formula; space group; system; theory; remark; result
reaction [TiO(OH)4]²⁻ + C2H5NO2 ⇌ [TiO(C2H4NO2)(OH)3(H2O)]²⁻ in aqueous solution; -; ligand, in any protonation state: glycinate; r2SCAN-D4/SMD//B3LYP-D4 with no outer waters; not checked against measurements, and ωB97M-V/SMD's mean absolute error on binding constants is 8.1 log units; logarithmic equilibrium constant log K at 25 °C 2.8
NiPdGe; P4/nmm, No. 129; r2SCAN structure; PBEsol; -; "G/A (ballistic) across (001) 0.248 ×10¹⁵ S/m²; G/A (ballistic) across (100) 0.293 ×10¹⁵ S/m²; G/A (ballistic) across (110) 0.286 ×10¹⁵ S/m²; G/A (ballistic) across (101) 0.284 ×10¹⁵ S/m²; G/A (ballistic) across (111) 0.275 ×10¹⁵ S/m²"
the gas-phase dissociative electron attachment e⁻ + HNiPr2 → NiPr2⁻ + H; -; parent molecule: diisopropylamine; B2GP-PLYP-D3(BJ)//ωB97X-D3(BJ); not checked against measurements; 0 K thermochemical threshold energy 3.16 eV
In2O3 (cubic, Ia-3) with a substitutional Nb content of 9.5×10²⁰/cm³ (3.12% of In lattice sites); -; periodic array of neutral dopants, site beside 6 O, at the undoped r2SCAN lattice, site symmetry 2, no spin-orbit coupling; LAK on r2SCAN geometries; "not checked against measurements; another form is close in energy, and other methods may prefer it"; "mean energy of the lowest Nb d level in the conduction band (above the valence band edge) 3.76 eV; bottom of the lowest Nb d level in the conduction band (above the valence band edge) 3.54 eV; top of the lowest Nb d level in the conduction band (above the valence band edge) 4.16 eV; filling of the lowest Nb d level in the conduction band 1 %; share on Nb of the lowest Nb d level in the conduction band 61 %"
HfCl3(NC4H8) → HfCl2(NC4H8) + Cl (gas phase); -; ligand: pyrrolidino; B2GP-PLYP-D3(BJ)//ωB97X-D3(BJ); not checked against measurements; BDE at 0 K 5.36 eV
polar Pca2_1 Hf0.5Zr0.5O2(001) slab between the (110) faces of two aluminum electrodes shorted together; -; 8 cation planes thick, ordered alloy, fcc Al strained to fit the film, abrupt single-domain model, polarization counted from cubic fluorite; r2SCAN+rVV10; "the same calculation in HSE06 missed its lab check; the electrode is strained by up to 6.9%; an electrode reconstructed"; "n-type SBH (polarization away from the interface) 1.01 eV; n-type SBH (polarization into the interface) 1.31 eV; EF − EV at the interface that the polarisation points away from 3.61 eV; p-type SBH (polarization into the interface) 3.31 eV"
amorphous In-Ga-Zn-O (In:Ga:Zn = 5:1:6); -; "O atom (bonded to 1 In, 1 Ga and 1 Zn; to 2 In, 1 Ga and 1 Zn without the defect; 2.60 Å from the defect) at an O vacancy holding two H (charge +2; as one H on metal and a hydroxyl; the missing O was bonded to 2 In and 1 Ga; nearest metals Ga at 1.7 Å, In at 2.1 Å, Zn at 3.2 Å, In at 3.3 Å and Zn at 3.4 Å)"; HSE06 on r2SCAN geometries; "such values missed their lab check; a learned potential made the glass"; ¹⁷O QCC (C_Q) 4.71 MHz
Ag(111) surface with an adatom; -; 1.80 nm² cell; r2SCAN+rVV10; -; WF 4.35 eV
Ge on S's site in free-standing monolayer 2H-WS2; -; -; HSE06; such sites, shapes and spins missed their lab check; "total spin magnetization for charge state +1 1 μB; Ge–W bond length to the nearest neighbor (q = +1) 2.83 Å; net Bader charge of Ge in the +1 charge state 0.38 e; total spin magnetization for charge state 0 2 μB; Ge–W bond length to the nearest neighbor (q = 0) 2.79 Å; net Bader charge of Ge in the 0 charge state 0.21 e"
alpha-Al2O3; R-3c; Sn on Al's site; HSE06; this method missed its lab check; "highest stable charge state 1 e; lower limit of the stable charge states -1 e"
the first intermediate in the aqueous cleavage of the Si-F bond of Si(OSiH3)3-F (a cluster model of fluorinated SiO2) by water; -; "3 further explicit waters, in pure water, associative path; at this point: adduct"; B3LYP-D4/C-PCM; -; internuclear distance of the scissile Si–F bond to the leaving group 1.728 Å
amorphous In-Ga oxide (In:Ga = 1:1); -; "In atom (bonded to 6 O; 3.54 Å from the defect) at interstitial H (charge -1; as H on metal; nearest metals Ga at 1.6 Å, Ga at 2.0 Å, Ga at 2.8 Å, In at 3.2 Å and In at 3.2 Å)"; r²SCAN; "not checked against measurements; a learned potential made the glass; usually not the lowest form at this charge; without the cell's charged background, about 0.2 eV higher per unit of positive charge; with the core hole its sign may differ"; "initial-state In 1s binding energy relative to the average for indium in the defect-free film 0.24 eV; initial-state In 1s core-level binding energy shift relative to the same atom in the defect-free structure -0.02 eV"